1. bare monoclinic HfO2(-111), surface O atom (bonded to 3 Hf, and to Ga of the adsorbate; 0.3 Å below the adsorbate-free surface's top heavy atom) beside the adsorbed product of the step GaEt3 → GaEt2* + Et*, coverage 0.76 per nm²: r2SCAN on r2SCAN+rVV10 geometries (remark: the product may have lower forms) Bader charge of O (ground state) -1.37 e, Bader charge of O (with the core hole, counting its charge) -0.84 e
2. hydroxylated α-Al$_2$O$_3$(0001) termination with 15.3 μ-OH/nm², surface O atom (bonded to H and 2 Al, and to Ta of the adsorbate; donating 2 H bonds to O; 0.1 Å above the adsorbate-free surface's top heavy atom; one of 2 alike) beside the adsorbed product of the step O-H* + Ta(NtBu)(NEt2)3 → O-Ta(NtBu)(NEt2)2* + HNEt2, surface coverage 0.73 nm⁻²: r2SCAN on r2SCAN+rVV10 geometries (remark: the product may have lower forms) Bader charge of O (ground state) -1.51 e, Bader charge of O (with the core hole, counting its charge) -0.94 e, range of the initial-state O 1s shifts over the like atoms (highest less lowest) 0.23 eV
3. baddeleyite (ZrO$_2$), Cl–vacancy complex (Cl$_{O}$–V$_{O}$), defect charge +1, O site with CN = 3, host d(O–Zr) = 2.05–2.16 Å: r²SCAN Bader charge of O (one atom 3.9 Å from the defect's centre) -1.31 e, Bader charge of O (one atom 4.0 Å from the defect's centre) -1.34 e, Bader charge of O (one atom 4.2 Å from the defect's centre) -1.33 e, Bader charge of O (one atom 4.3 Å from the defect's centre) -1.31 e, Bader charge of O (one atom 4.8 Å from the defect's centre) -1.34 e
4. beta-Ga$_2$O$_3$ (C2/m), Hf–H complex (Hf$_{Ga}$–H$_{i}$), defect charge 0, Ga site with CN = 6, host d(Ga–O) = 1.94–2.07 Å: r²SCAN Bader charge of O (mean over 2 atoms 1.8 Å from the defect's centre) -1.29 e, Bader charge of Ga (mean over 2 atoms 2.3 Å from the defect's centre) 1.89 e, Bader charge of O (one atom 2.4 Å from the defect's centre) -1.33 e, Bader charge of O (one atom 2.5 Å from the defect's centre) -1.31 e, Bader charge of O (one atom 2.6 Å from the defect's centre) -1.29 e, Bader charge of O (one atom 2.8 Å from the defect's centre) -1.30 e
5. fluorinated anatase TiO$_2$ (101), terminal F density 5.2 nm⁻², bridging F density 5.2 nm⁻², O atom (bonded to C, and to Ti of the surface) of intact adsorbed acetylacetone (enol), surface coverage 0.86 nm⁻²: r2SCAN on r2SCAN+rVV10 geometries (remark: a bond of the surface opens) Bader charge of O (ground state) -1.15 e, Bader charge of O (with the core hole, counting its charge) -0.72 e, adsorbate's gain of Bader electrons with the core hole (which overstates the charge transfer) 0.22
6. A-type La$_2$O$_3$, Al–O complex (Al$_{La}$–O$_{i}$), in the q = -2 charge state: r²SCAN Bader charge of O (one atom 5.5 Å from the defect's centre) -1.41 e, Bader charge of La (mean over 2 atoms 6.3 Å from the defect's centre) 2.07 e
7. cubic Y2O3 (Ia-3), Al on Y's site next to Ge on Y's site, charge -1, on the Y site with 6 O at 2.25 to 2.33 Å and the Y site with 6 O at 2.28 Å: r²SCAN Bader charge of O (one atom 1.6 Å from the defect's centre, the lower in value of 2 sorts there) -1.56 e, Bader charge of O (one atom 1.6 Å from the defect's centre, the higher in value of 2 sorts there) -1.40 e, Bader charge of O (one atom 2.5 Å from the defect's centre) -1.57 e, Bader charge of O (one atom 2.8 Å from the defect's centre) -1.58 e, Bader charge of Y (one atom 2.8 Å from the defect's centre) 2.20 e, Bader charge of O (one atom 3.0 Å from the defect's centre) -1.43 e
8. zircon-type HfSiO$_4$, Ti–Y complex (Ti$_{Hf}$–Y$_{Hf}$), charge -1, atom: O with 1 Si at 1.61 Å, 1 Ti at 2.09 Å and 1 Y at 2.22 Å, 2.1 Å from the defect: r²SCAN Bader charge of O (ground state) -1.45 e, change in the Bader charge of O (from the perfect crystal) 0.03 e
9. clean Cu$_2$O(111) slab, surface O atom (bonded to 3 Cu, and to Zn of the adsorbate; 0.3 Å below the adsorbate-free surface's top heavy atom) beside reacted ZnEt2 (split into C2H5Zn (on Cu and O) and C2H5O (with O from the slab, with no bond to the surface)), surface coverage 0.81 nm⁻²: r2SCAN on r2SCAN+rVV10 geometries (remark: another termination may be more stable; the surface is metastable, as it has a lower form; includes a rearrangement of the slab; other products may be lower) Bader charge of O (ground state) -1.14 e, Bader charge of O (with the core hole, counting its charge) -0.77 e
10. clean W(110), O atom (bonded to C) of intact adsorbed tricarbonyl(1,3-cyclohexadiene)ruthenium, surface coverage 0.88 nm⁻²: r2SCAN on r2SCAN+rVV10 geometries (remark: partly dissociated, with a bond stretched by over 18%; a charge-transfer final state, so the main line may lie higher) Bader charge of O (with the core hole, counting its charge) -0.73 e, adsorbate's gain of Bader electrons with the core hole (which overstates the charge transfer) 0.90
11. α-cristobalite SiO$_2$ (101) with silanol number α$_{OH}$ = 4.9 nm⁻² (single silanols), O atom (in C8H19HfN2O2; bonded to C and Hf; one of 2 alike) of the adsorbed product of the step O-Hf(NEtMe)3* + AcOH → O-Hf(NEtMe)2(OAc)* + HNEtMe (earlier: Hf(NEtMe)4 binds at O-H and loses NEtMe as HNEtMe), surface coverage 0.61 nm⁻²: r2SCAN on r2SCAN+rVV10 geometries (remark: the product may have lower forms) Bader charge of O (ground state) -1.24 e, Bader charge of O (with the core hole, counting its charge) -0.71 e, adsorbate's gain of Bader electrons with the core hole (which overstates the charge transfer) 0.11, range of the initial-state O 1s shifts over the like atoms (highest less lowest) 0.19 eV
12. hafnium zirconium oxide (HfZrO$_4$) (Pc), C–Sc complex (C$_{O}$–Sc$_{Hf}$), ferroelectric orthorhombic phase with alternating (001) planes of Hf and Zr, q = -1, at the O site neighboring 2 Hf at 2.04–2.13 Å and 1 Zr at 2.17 Å: r²SCAN Bader charge of O (one atom 1.4 Å from the defect's centre) -1.20 e, Bader charge of O (one atom 2.3 Å from the defect's centre) -1.35 e, Bader charge of O (one atom 2.4 Å from the defect's centre) -1.31 e, Bader charge of Zr (one atom 2.6 Å from the defect's centre) 2.49 e, Bader charge of O (one atom 2.7 Å from the defect's centre) -1.34 e, Bader charge of O (one atom 2.8 Å from the defect's centre) -1.34 e
13. wurtzite ZnO(10-10) fluorinated to 11.9 F/nm², surface O atom (bonded to 2 Zn, and to B of the adsorbate; 1.8 Å below the adsorbate-free surface's top heavy atom) beside reacted B2H6 (rearranged), surface coverage 0.75 nm⁻²: r2SCAN on r2SCAN+rVV10 geometries (remark: the surface is metastable, as it has a lower form; other products may be lower) Bader charge of O (ground state) -1.43 e, Bader charge of O (with the core hole, counting its charge) -0.86 e
14. β-Si$_3$N$_4$(0001) (6.0 NH$_2$/nm², 6.0 NH/nm²), O atom (in C3NiO3; bonded to C; one of 3 alike) of the adsorbed product of the step Ni(CO)4 → Ni(CO)3* + CO, surface coverage 0.67 nm⁻²: r2SCAN on r2SCAN+rVV10 geometries (remark: the product may have lower forms; less sure, as electrons probably drifted into a level that the hole pulls down) Bader charge of O (with the core hole, counting its charge) -0.70 e, adsorbate's gain of Bader electrons with the core hole (which overstates the charge transfer) 0.19
15. Si(100)-p(2×2) (clean, buckled dimers), O atom (bonded to H and C) of intact adsorbed phenol, surface coverage 0.85 nm⁻²: r2SCAN on r2SCAN+rVV10 geometries Bader charge of O (ground state) -1.22 e, Bader charge of O (with the core hole, counting its charge) -0.77 e, adsorbate's gain of Bader electrons with the core hole (which overstates the charge transfer) 0.27
16. rhombohedral LaAlO$_3$, Si–vacancy complex (Si$_{Al}$–V$_{La}$), in the q = -2 charge state: r²SCAN Bader charge of O (mean over 3 atoms 1.7 Å from the defect's centre) -1.56 e, Bader charge of O (mean over 6 atoms 3.1 Å from the defect's centre) -1.56 e, Bader charge of O (mean over 3 atoms 3.3 Å from the defect's centre) -1.55 e, Bader charge of La (mean over 2 atoms 4.1 Å from the defect's centre) 2.14 e, Bader charge of O (mean over 3 atoms 4.2 Å from the defect's centre) -1.55 e